crystal; symmetry; system; theory; result; experiment
Nb1 V3; Fm-3m; -; PBEsol; "electronic density of states near the Fermi level (within about 0.4 eV) 1.558 states/eV per atom; Voigt–Reuss–Hill shear modulus 29.06 GPa; modulus of elasticity (Hill average) 82.94 GPa; highest Gamma-point phonon wavenumber of the calculated cell 254.9 cm⁻¹; ΔE_mix vs. Im-3m V and Im-3m Nb 54.77 meV/atom; Poisson's ratio (Voigt–Reuss–Hill average) 0.427"; -
Li3 P1; Fm-3m; -; PBEsol; "second-order elastic constant C44 67.31 GPa; Poisson's ratio (Voigt–Reuss–Hill average) 0.162; speed of sound (longitudinal, polycrystalline) 7.677 km s⁻¹; transverse elastic wave velocity in the polycrystal 4.875 km s⁻¹; Debye temperature from elastic constants 682.3 K"; -
Ga1 H1 O2; Pnnm; at the lattice parameters of HAlO2; PBEsol; calculated minimum vertical band gap 4.672 eV; Ga1 H1 O2 (α, orthorhombic, Pnma): optical gap = 5.27 eV (direct allowed, sol-gel film on quartz annealed at 300 C, UV-VIS absorption)
fcc Ir; -; +3.6% [001] uniaxial strain; PBEsol; "density 22.34 g/cm^3; mean nearest-neighbour distance 2.683 Å; shortest Ir–neighbor distance in the first coordination shell 2.683 Å; distance from Ir to its farthest first-shell neighbor 2.745 Å; mean transverse strain ε_trans -0.923 %"; unstrained Ir (cubic, Fm-3m): density = 22.5 g/cm³